Simulation summary

crystal, space group, case, method, remark, result
KScSe2, R3m, "(11-20) surface, 17.7 Å film", GGA-PBEsol, -, CBM depth below vacuum 3.0 eV
Ga4Zn7Ag, P-3m1, "neutral gallium vacancy (site 2 of 2), 48-atom cell, from the pure elements", GGA-PBEsol, doubtful: the cell may not be fully relaxed, defect formation energy 0.4 eV
Fe4ZnGaC2, P-6m2, "neutral Fe-on-Zn antisite, 32-atom cell", GGA-PBEsol, -, DOS within ~0.4 eV of E_F 0.750 states/eV per atom; degree of spin polarisation around E_F -51.57 %; net spin magnetic moment per cell 20.4 μ_B; largest local spin magnetic moment μ_spin 2.883 μ_B
FeCo4Pd3B8, P1, -, r²SCAN, doubtful: it includes the strain energy of another functional's geometry, ΔE_mix vs. P21/c CoPdB2 and P21/c FeCoB2 2.137 meV atom⁻¹
CaBaLi2P2(11-20), P-3m1, 6.6 Å film, LDA, -, CBM depth below vacuum 2.3 eV
B11 AuTi, P4/nmm, -, revTPSS, -, DOS within ~0.4 eV of E_F 0.570 states/eV per atom
CuSiO3, Pmma, -, rVV10, not the ground state, largest local spin magnetic moment μ_spin 0.665 μ_B
Sn2Pt3S2Se8, P3m1, "neutral Sn-on-Se antisite (site 1 of 8), 45-atom cell, from the pure elements", MS1, doubtful: it includes the strain energy of another functional's geometry, defect formation energy 1.4 eV
In7GaSe5S3, Pm, "sheet, 2 layers", rVV10, -, cleavage energy 0.3 J/m2
Sn2In3Ni5, Cmcm, -, HSE06, doubtful: it includes the strain energy of another functional's geometry, formation enthalpy -0.3 eV per atom
AuPt5Ca8, I-4, -, TM, -, DOS within ~0.4 eV of E_F 0.400 states/eV per atom
Sn2TaSe6, C2/m, "2D slab, 1 layer", r²SCAN+D3(BJ), -, theoretical energy band gap 0.0 eV
AlCo2Mo(110), P4/mmm, 5.7 Å film, LDA, doubtful: it includes the strain energy of another functional's geometry, surface energy σ 3.1 J/m2
GaSr3O, Pm-3m, -, MACE-MPA-0 (machine-learned potential), -, cell volume per atom 27 A^3/atom
PtPd3Nb6Ta6, R3, -, r²SCAN, -, cell volume per atom 17 A^3/atom
PtNi, P2/m, "neutral platinum antisite on the nickel site (next to 6 Ni and 6 Pt), 36-atom cell", GGA-PBEsol, -, average outward breathing displacement of the defect's nearest neighbours 0.039 angstrom; largest host-atom relaxation distance 0.057 angstrom